Calculated properties

perovskite BaTiO3 with 5 Ca for Ba in 8 formula units, one quasi-random cell, stress-free, space group Pmm2, pseudocubic axes a ≤ b ≤ c / r2SCAN+rVV10 (remark: not checked against measurements; the perovskite cell's tilts and polarity may come from its cation order) / avg. ∠M–X–M (X = anion linking MX₆ octahedra): 163.2 deg
amorphous 2:1:3 indium-gallium-zinc oxide, In atom (bonded to 6 O; 2.73 Å from the defect) at interstitial H (charge -1; as a hydroxyl; nearest metals Zn at 2.4 Å, Zn at 2.6 Å, In at 2.7 Å, In at 2.7 Å and Zn at 2.8 Å) / HSE06 on r2SCAN geometries (remark: such values missed their lab check, which had only other elements; a learned potential made the glass; it may ionize in a larger cell; metals trap two of the electrons, and in HSE06 such forms are almost never as stable as charge +1; includes a lasting rearrangement of the glass) / C_Q (e²qQ/h) of ¹¹⁵In: -318 MHz
CH on CoSi2(111) with Si termination and an O precoverage of 8.1 per nm², 1.12 nm² surface supercell / RPBE//rev-vdW-DF2 (remark: the same calculation in rev-vdW-DF2 missed its lab check on clean surfaces; the surface itself rearranges; the layer rearranges into a lower form than its reference; an adsorbed state may be short-lived; the layer has a lower arrangement that the search missed; the search may have missed a lower arrangement of the layer; may include a further rebuilding of the surface) / ΔE_f [CH4(g)/H2(g) reference]: 1.71 eV / change in E_ads with respect to the pristine surface (positive = less strongly bound): -0.59 eV
interstitial O segregated to the RuAl(110)/3C-SiC(111) interface with Si termination of the SiC, one impurity atom per 1.64 nm², near-coincidence match of 13:20 surface cells, in-plane rotation 16.1°, misfit accommodated by straining SiC 0.8% and -1.3% / RPBE (remark: not checked against measurements; an idealized interface, with no sites tried inside the SiC) / ΔE_seg for the preferred segregation site, vs an interstitial site in bulk RuAl (<0 = bound): -2.49 eV
O vacancy in amorphous HfO2 stack with Pt(111) electrodes, 2.1 angstrom from the electrode's outer atomic plane at interface no. 2, bonding partners 2 Hf and 1 Pt, 9.9×10¹³ per square centimetre / HSE (remark: one site in one model; run without spin; not checked against measurements) / defect formation energy at the electrode Fermi level, referenced to O2 molecules: 1.50 eV / ΔE_scav for O from this site to an interstitial position in the bulk-like part of the electrode (< 0 favourable): 2.46 eV / ΔE for O transfer from this site to the nearest interface (negative = exothermic): 0.31 eV
Si(001)/SiO2/HfO2 stack, mean line of the regular O atoms inside the amorphous SiO2 on the channel's upper face in a stack / HSE06 ΔSCF (remark: one small model of the interface) / Si-VBM-referenced O 1s binding energy E_b with single-line calibration to experiment: 531.96 eV
amorphous 2:1:1 indium-gallium-zinc oxide, Ga atom (neighbours O at 1.80, 1.83, 1.86 and 1.89 Å; nearest metal Ga at 3.13 Å; 2.51 Å from the defect) at interstitial H (charge +1; as a hydroxyl; nearest metals Ga at 2.5 Å, In at 2.7 Å, In at 3.0 Å, In at 3.3 Å and Zn at 3.5 Å) / HSE06 ΔSCF on r2SCAN geometries (remark: not checked against measurements; a learned potential made the glass; without the cell's charged background, about 0.2 eV higher per unit of positive charge) / Ga 2p core-level binding energy shift relative to the Ga average in the defect-free film: 0.56 eV
methylated amorphous SiO2 (a model of SiOCH), with 2.8 Si-CH3 and 1.4 OH per nm², dimethylbis(methylcyclopentadienyl)hafnium adsorbed, 1.45 nm² cell / transition-state theory on rev-vdW-DF2//r2SCAN+rVV10 (remark: not checked against measurements; one patch of a glass that a learned potential made; the slab may have a lower form) / activation energy for molecular desorption from the Arrhenius equation at 250 °C: 0.62 eV / log10 of the rate constant for non-dissociative desorption in s⁻¹ at 150 °C: 10.3 / log10 of the rate constant for non-dissociative desorption in s⁻¹ at 250 °C: 11.7 / log10 of the rate constant for non-dissociative desorption in s⁻¹ at 350 °C: 12.7
a free-standing (011) film of 8 cation layers cut from polar orthorhombic (Pca21) HfO2, polar axis c, with 3 × (O replaced by NH) on each face per 37 Å² cell / HSE06 on r2SCAN+rVV10 geometries (remark: not checked against measurements; includes the effect of the field from its faces' net charge) / excess energy normalised to surface area, averaged over both sides, taking the crystal and free NH3 and H2O at 0 K as zero: 2.896 J m-2 / excess energy over the bulk monoclinic (P21/c) polymorph and free NH3 and H2O molecules at 0 K: 911.7 meV per cation
HZO (P-1), Y incorporated on the Zr sublattice (Y_Zr), ordered alloy / r2SCAN with HSE06 band edges + a polaron self-interaction correction (remark: a charge may not be stable; such peaks were too low in GaN; this method missed its lab check on levels) / emission peak energy for radiative electron capture in charge state 0: 3.52 eV
non-crystalline Si2N2O, one triplet O2 molecule, diffusion bottleneck in a single cell, its center 1.92 Å from the closest atom of the guest-free glass, closest contact d(O–Si) = 1.99 Å / r2SCAN+rVV10 (remark: not checked against measurements; a learned potential made the glass; the search can miss sites where the gas takes an electron or reacts; for the intact gas, which may also react with the glass; the gas reacts beyond the saddle; the gas is partly an ion, which semilocal DFT favours; some of the gas's spin passes to the glass) / percolation barrier for permeation through the glass, measured from the free gas: 2.39 eV / percolation barrier for diffusion through the glass, measured from the deepest site: 2.78 eV / zero-point contribution to the permeation barrier: 0.05 eV
the aqueous cleavage of the Sn-O bond of Sn(OH)3-OGa(OH)2(H2O) (a cluster model of an oxide of In, Ga, Zn or Sn, such as IGZO or ITO) by F⁻, 3 further explicit waters, etchant at 1 mol/L, a path on which the metal first binds the new group / r2SCAN-D4/SMD//B3LYP-D4 (remark: this method missed its lab check; the metal has fewer neighbors than in many solids, so may react far more easily than its film; the metal may hold too few waters; ωB97M-V's barriers on metals are below measured ones; forms with a further bridge, which can be much lower, were left out) / Gibbs free energy barrier at 25 °C (largest rise from the reactants or any preceding minimum): 46.7 kJ/mol / log10(k_Eyring/s⁻¹) per bond at 25 °C with 1 mol/L etchant: 4.6